DFT results

* Ga7AlP8 (P3m1), -2% biaxial strain in the (0001) plane: GGA-PBEsol directionally averaged hole effective mass (harmonic mean) 0.289 m₀, energy relative to the unstrained structure 10.84 meV/atom, mean in-plane stress σ_∥ (positive = tensile) -4.291 GPa
* Zr2PtNiGe2 (P-4m2): GGA-PBE directionally averaged hole effective mass (harmonic mean) 0.478 m₀
* Sc2Ga2AlN5 (I4mm): GGA-PBEsol (remark: doubtful: the gap is so narrow that the bands may be inverted) directionally averaged hole effective mass (harmonic mean) 0.368 m₀
* BaAlBO3F2 (P-62c), -1% biaxial strain in the (0001) plane: GGA-PBEsol (remark: doubtful) directionally averaged hole effective mass (harmonic mean) 3.940 m₀
* orthorhombic zinc germanium nitride: PBE+D3(BJ) directionally averaged hole effective mass (harmonic mean) 0.462 m₀
* iron arsenic sulfide (P2_1/c), -2.25% biaxial strain in the (001) plane: r²SCAN (remark: doubtful) directionally averaged hole effective mass (harmonic mean) 1.475 m₀
* KLaSn2O6 (Pmm2): GGA-PBEsol (remark: doubtful) directionally averaged hole effective mass (harmonic mean) 1.958 m₀
* GaAl2SbAs2 (I-4m2), at 2 GPa: GGA-PBE directionally averaged hole effective mass (harmonic mean) 0.156 m₀
* orthorhombic silicon diselenide, -1.5% biaxial strain in the (100) plane: GLLB-SC directionally averaged hole effective mass (harmonic mean) 1.388 m₀
* zinc silicon nitride (P3m1): GGA-PBEsol directionally averaged hole effective mass (harmonic mean) 0.635 m₀
* MgZn4S4Se (R3m): mBJ directionally averaged hole effective mass (harmonic mean) 0.583 m₀
* Cs2TlGaBr3F3 (R3m): GGA-PBE (remark: doubtful) directionally averaged hole effective mass (harmonic mean) 1.258 m₀
* Sr2AlBiO6 (Fm-3m), at 6 GPa: rev-vdW-DF2 (remark: doubtful) directionally averaged hole effective mass (harmonic mean) 0.958 m₀
* Zn2SSe (P3m1), +1.6% biaxial strain in the (0001) plane, other dimensions held: DFT-LDA directionally averaged hole effective mass (harmonic mean) 0.322 m₀
* Mn2STe (Pm), +1.5% uniaxial strain along [100]: GGA-PBE (remark: doubtful: the gap is so narrow that the bands may be inverted) directionally averaged hole effective mass (harmonic mean) 0.501 m₀
* GeSiO4 (C2): GGA-PBE (remark: doubtful) directionally averaged hole effective mass (harmonic mean) 3.514 m₀
* LN-type zinc metastannate, -2% uniaxial strain along [11-20]: GGA-PBEsol directionally averaged hole effective mass (harmonic mean) 2.000 m₀, energy relative to the unstrained structure 3.216 meV/atom, stress along the uniaxial loading direction (positive for tension) -4.336 GPa
* HfGeSi2O8 (Pmmm): optB86b-vdW directionally averaged hole effective mass (harmonic mean) 1.709 m₀
* HgZnSSe (R3m): revPBE (remark: doubtful: the gap is so narrow that the bands may be inverted) directionally averaged hole effective mass (harmonic mean) 0.087 m₀
* ScAgTi2O6 (I-42m): optB88-vdW directionally averaged hole effective mass (harmonic mean) 1.717 m₀
* BaSrZr2O6 (Fm-3m): LAK (remark: doubtful) directionally averaged hole effective mass (harmonic mean) 1.283 m₀
* Sc2GeSiO7 (Cm): revTPSS (remark: doubtful) directionally averaged hole effective mass (harmonic mean) 2.960 m₀
* Mg3ZnTe4 (P-43m), +2% biaxial strain in the (111) plane: TPSS directionally averaged hole effective mass (harmonic mean) 0.370 m₀, energy relative to the unstrained structure 4.471 meV/atom, mean in-plane stress σ_∥ (positive = tensile) 1.312 GPa
* Zn4Ta2O9 (P-3c1), -1% biaxial strain in the (0001) plane: DFT-LDA directionally averaged hole effective mass (harmonic mean) 1.452 m₀, energy relative to the unstrained structure 2.536 meV/atom, mean in-plane stress σ_∥ (positive = tensile) -3.647 GPa
* LuYTa2O8 (P2): revPBE directionally averaged hole effective mass (harmonic mean) 2.829 m₀
* tetragonal barium titanate, -4.5% uniaxial strain along [001], other dimensions held: GGA-PBEsol directionally averaged hole effective mass (harmonic mean) 1.141 m₀
* BST50 (Pm), +3% uniaxial strain along [100], other dimensions held: GGA-PBE (remark: doubtful) directionally averaged hole effective mass (harmonic mean) 1.309 m₀
* ScInN2 (R-3m): GGA-PBEsol directionally averaged hole effective mass (harmonic mean) 0.402 m₀, shear modulus (VRH average) 110.2 GPa, Hill-averaged Young's modulus 278.5 GPa, C11 384.6 GPa, C12 114.1 GPa
* Na3In2Cl5 (C2/m): GGA-PBE (remark: doubtful) directionally averaged hole effective mass (harmonic mean) 1.526 m₀
* KCaCO3F (P-6m2), -1% biaxial strain in the (0001) plane: GGA-PBE (remark: doubtful) directionally averaged hole effective mass (harmonic mean) 1.509 m₀
* Cd2Zn2S3Se (P3m1), +1.2% uniaxial strain along [1-100]: PBE+D3 directionally averaged hole effective mass (harmonic mean) 0.382 m₀
* KInS2 (R-3m): GGA-PBE directionally averaged hole effective mass (harmonic mean) 0.691 m₀